Simulation summary

Crystal  System  Method  Remark  Result
indium zinc oxide (amorphous, 5 In per 1 Zn)  In atom (bonded to 6 O at 2.13 to 2.25 Å), defect-free, quenched sample 5  HSE06 on r2SCAN geometries  such values missed their lab check, which had only other elements; a learned potential made the glass  ¹¹⁵In quadrupolar coupling constant C_Q -103 MHz
amorphous In2O3  In atom (bonded to 5 O; 3.53 Å from the defect) at an O vacancy holding two H (charge 0; as two H on metals; the missing O was bonded to 4 In; nearest metals In at 2.0 Å, In at 2.2 Å, In at 2.3 Å, In at 2.4 Å and In at 3.3 Å)  r2SCAN meta-GGA  such values missed their lab check, which had only other elements; a learned potential made the glass  ¹¹⁵In quadrupolar coupling constant C_Q 240 MHz; electric-field-gradient (EFG) asymmetry η 0.41
amorphous In-Ga oxide (In:Ga = 2:1)  In atom (bonded to 5 O; to 6 O without the defect; 2.56 Å from the defect) at an O vacancy holding one H (charge +1; as H on metal; the missing O was bonded to 4 In; nearest metals In at 2.2 Å, In at 2.2 Å, In at 2.5 Å, In at 2.6 Å and Ga at 3.6 Å)  HSE06 on r2SCAN geometries  such values missed their lab check, which had only other elements; a learned potential made the glass  ¹¹⁵In quadrupolar coupling constant C_Q 341 MHz
In-Ga-Zn oxide (amorphous, 3:1:1 metal atomic ratio)  In atom (bonded to 5 O; 3.42 Å from the defect) at an O vacancy with one H 2.1 Å away (charge -1; as H on metal; the missing O was bonded to 1 In and 3 Zn; the metals nearest to the vacant site are Zn at 1.6 Å, Zn at 1.9 Å, In at 2.0 Å, Zn at 2.7 Å and Zn at 3.3 Å)  HSE06 on r2SCAN geometries  such values missed their lab check, which had only other elements; a learned potential made the glass; it may ionize in a larger cell; metals trap two of the electrons, and in HSE06 such forms are almost never as stable as charge +1; the sign means little, as η is near 1  ¹¹⁵In quadrupolar coupling constant C_Q 290 MHz
In-Ga-Zn oxide (amorphous, 3:2:1 metal atomic ratio)  In atom (bonded to 6 O at 2.14 to 2.28 Å), defect-free, quenched sample 6  HSE06 on r2SCAN geometries  such values missed their lab check, which had only other elements; a learned potential made the glass  ¹¹⁵In quadrupolar coupling constant C_Q 168 MHz
indium zinc oxide (amorphous, 1 In per 2 Zn)  In atom (bonded to 5 O at 2.07 to 2.19 Å), defect-free, quenched sample 3  r2SCAN meta-GGA  such values missed their lab check, which had only other elements; a learned potential made the glass  ¹¹⁵In quadrupolar coupling constant C_Q 285 MHz; electric-field-gradient (EFG) asymmetry η 0.30
In-Ga-Zn oxide (amorphous, 2:1:2 metal atomic ratio)  In atom (bonded to 7 O at 2.13 to 2.58 Å), defect-free, quenched sample 5  r2SCAN meta-GGA  such values missed their lab check, which had only other elements; a learned potential made the glass  ¹¹⁵In quadrupolar coupling constant C_Q -96 MHz; electric-field-gradient (EFG) asymmetry η 0.83
indium zinc oxide (amorphous, 2 In per 1 Zn)  In atom (bonded to 5 O; 2.85 Å from the defect) at interstitial H (charge +1; as a hydroxyl; nearest metals Zn at 2.5 Å, In at 2.6 Å, In at 2.6 Å, Zn at 2.7 Å and In at 2.8 Å)  r2SCAN meta-GGA  such values missed their lab check, which had only other elements; a learned potential made the glass  ¹¹⁵In quadrupolar coupling constant C_Q 75 MHz; electric-field-gradient (EFG) asymmetry η 0.82